First-principles data

At the HSE06-D3(BJ)//r2SCAN+rVV10 level, the reaction SiMe3(NHSiMe3) → SiMe3* + NHSiMe3* (with one of the surface's OH pulled off it and onto the Si, so that the unit has no bond to the surface; SiMe3(NHSiMe3) = hexamethyldisilazane) on amorphous HfO₂ surface bearing 6.7 OH groups per nm² (1.19 nm² cell) (remark: not checked against measurements; a product has no bond to the surface, and might desorb; one patch of a glass that a learned potential made) shows a final-state energy with products adsorbed, relative to reactants at infinite separation of -1.15 eV.

According to rev-vdW-DF2//r2SCAN+rVV10, the reaction Ru(EtCp)* + H2 → RuH(EtCp)* + H* (with that H on an atom that held the fragment) on amorphous Si3N4 with 4.3 NH2 and 4.3 NH per nm², carrying the product of N-H* + Ru(EtCp)(NC4H4) → N-Ru(EtCp)* + pyrrole (1.16 nm² cell) (remark: not checked against measurements; its edge-sharing tetrahedra may be unusually reactive; one patch of a glass that a learned potential made; the precursor's own reaction is doubtful; the slab has a lower form) has a final-state energy with products adsorbed, relative to reactants at infinite separation of -0.17 eV.

According to HSE06-D3(BJ)//r2SCAN+rVV10, the reaction [C5H4N]H* + MoO2Cl2 → [C5H4N]MoO2Cl* + HCl at a full inhibitor layer of pyridine (bound by pyridine → C5H4N* + H*; 2.0 per nm²) on amorphous MoO3 with 4.1 OH per nm² (a model of molybdenum's native oxide) (1.46 nm² cell) (remark: not checked against measurements; a structure isn't fully relaxed; one patch of a glass that a learned potential made) has a reaction energy including product desorption, relative to the separated reactants of -0.63 eV.

At the rev-vdW-DF2//r2SCAN+rVV10 level, the reaction MoO2Cl2 → MoO2Cl* + Cl* at a full inhibitor layer of (dimethylamino)trimethylsilane (bound by SiMe3(NMe2) → SiC5H14N* + ½ H2; 1.9 per nm²) on uncovered cubic TaN(100) in a distorted form (1.54 nm² cell) (remark: not checked against measurements; its electronic state is in doubt; the ideal slab's distortion is peculiar to this cell) shows a final-state energy with products adsorbed, relative to reactants at infinite separation of -5.12 eV.

According to optB88-vdW//r2SCAN+rVV10, the reaction Mo(cht)(CO)3 → Mo(cht)(CO)2* + CO* (Mo(cht)(CO)3 = tricarbonyl(cycloheptatriene)molybdenum) at a full inhibitor layer of butanal (bound by butanal → C4H7O* + ½ H2; 4.0 per nm²) on W(110) (clean surface) (1.48 nm² cell) (remark: not checked against measurements; the inhibitors move aside, over an unknown barrier) has a final-state energy with products adsorbed, relative to reactants at infinite separation of -0.33 eV.

According to rev-vdW-DF2//r2SCAN+rVV10, the reaction Ru(tmm)(CO)3 → Ru(tmm)(CO)2* + CO* (Ru(tmm)(CO)3 = tricarbonyl(trimethylenemethane)ruthenium) at a full inhibitor layer of 1,3-diisopropylimidazol-2-ylidene (bound by IiPr → IiPr*; 1.3 per nm²) on Cu(111) (clean surface) (1.48 nm² cell) (remark: not checked against measurements; the inhibitors move aside, over an unknown barrier) has a final-state energy with products adsorbed, relative to reactants at infinite separation of -0.05 eV.

At the rev-vdW-DF2//r2SCAN+rVV10 level, the reaction RuCpEt(CO)2 → Ru(C5H5)(CO)2* + Et* (RuCpEt(CO)2 = dicarbonyl(cyclopentadienyl)(ethyl)ruthenium) at a full inhibitor layer of acetylacetone (enol) (bound by Hacac → C5H7O2* + ½ H2; 3.4 per nm²), less one molecule per cell, on clean (100) surface of TiN (1.78 nm² cell) (remark: not checked against measurements) shows a final-state energy with products adsorbed, relative to reactants at infinite separation of -0.47 eV.

According to rev-vdW-DF2//r2SCAN+rVV10, the reaction C3H9Si* + HNMe2 → C5H15NSi + H* (HNMe2 = dimethylamine) at a full inhibitor layer of (dimethylamino)trimethylsilane (bound by SiMe3(NMe2) + H* → SiC3H9* + C2H7N; 0.7 per nm²) on SiOCH, modeled as methylated amorphous SiO₂ with 2.8 Si-CH₃ and 1.4 OH per nm² (1.45 nm² cell) (remark: r2SCAN+rVV10 missed its lab check on layers' densities and losses; one patch of a glass that a learned potential made; the slab may have a lower form) has a final-state energy with products adsorbed, relative to reactants at infinite separation of 0.22 eV, a reaction energy including product desorption, relative to the separated reactants of 0.94 eV and a desorption energy of the gaseous by-product of 0.73 eV.

At the rev-vdW-DF2//r2SCAN+rVV10 level, the reaction Ru(tmm)(CO)3 → Ru(tmm)(CO)2* + CO* (Ru(tmm)(CO)3 = tricarbonyl(trimethylenemethane)ruthenium) at a full inhibitor layer of phenylphosphonic acid (bound by PhPO3H2 → PC6H6O3* + ½ H2; 1.9 per nm²), less one molecule per cell, on Ru(0001) (clean surface) (1.57 nm² cell) (remark: not checked against measurements) shows a final-state energy with products adsorbed, relative to reactants at infinite separation of -3.41 eV.

According to optB88-vdW//r2SCAN+rVV10, the reaction MoCl5 → MoCl4* + Cl* at a full inhibitor layer of hexanethiol (bound by HexSH → C6H13S* + ½ H2; 5.9 per nm²) on Mo(110) (clean surface) (1.54 nm² cell) (remark: not checked against measurements; its electronic state is in doubt; the inhibitors move aside, over an unknown barrier) has a final-state energy with products adsorbed, relative to reactants at infinite separation of -0.49 eV.

At the ωB97M-V//r2SCAN+rVV10 level, the reaction O-[C5H13O2Si]* + MoO2Cl2 → O-MoOCl2(O[C5H13O2Si])* at a full inhibitor layer of trimethoxy(propyl)silane (bound by Si(nPr)(OMe)3 + H* → SiC5H13O2* + CH4O; 2.0 per nm²), less one molecule per cell, on amorphous WO3 with 4.1 OH per nm² (a model of tungsten's native oxide) (1.46 nm² cell) (remark: not checked against measurements; one patch of a glass that a learned potential made) shows a final-state energy with products adsorbed, relative to reactants at infinite separation of 0.08 eV.

At the HSE06-D3(BJ)//r2SCAN+rVV10 level, the reaction Ru(cymene)(chd·H)* + H2 → RuH(cymene)* + chd·H2 on Si(100)-(2×1), with one H on each dimer atom, carrying the product of Si-H* + Ru(cymene)(chd) → Si-Ru(cymene)(chd·H)* (1.18 nm² cell) (remark: not checked against measurements; the gaseous product is hardly bound there; the precursor's own reaction is doubtful) shows a final-state energy with products adsorbed, relative to reactants at infinite separation of -0.38 eV.

According to ωB97M-V//r2SCAN+rVV10, the reaction O-H* + Ru(EtCp)(dmpd) → O-Ru(EtCp)* + Hdmpd (Ru(EtCp)(dmpd) = (2,4-dimethylpentadienyl)(ethylcyclopentadienyl)ruthenium) on hydroxylated monoclinic ZrO2(-111), with 4.5 bridging OH per nm² (1.33 nm² cell) (remark: not checked against measurements) has a final-state energy with products adsorbed, relative to reactants at infinite separation of -0.30 eV, a reaction energy including product desorption, relative to the separated reactants of 0.41 eV and a desorption energy of the gaseous by-product of 0.71 eV.

According to r2SCAN+rVV10, the reaction Mo(PhEt)2 → Mo(PhEt)* + PhEt (Mo(PhEt)2 = bis(ethylbenzene)molybdenum) on fully OH-covered 4H-SiC(0001) with one OH on each top Si site (0.98 nm² cell) (remark: not checked against measurements; on the hexagonally stacked one of this polytype's two terraces) has a reaction energy including product desorption, relative to the separated reactants of 1.10 eV.

According to r2SCAN+rVV10, the reaction Ru(chd)(CO)2* + H2 → Ru(chd)(CO)2(H2) (which leaves the surface) on AlN(0001), with NH2 on three in four of the top Al atoms and NH3 on the rest, carrying the product of Ru(chd)(CO)3 → Ru(chd)(CO)2* + CO (1.00 nm² cell) (remark: not checked against measurements; the polar slab has an unscreened field; the surface rearranged as it relaxed) has a reaction energy including product desorption, relative to the separated reactants of -0.42 eV.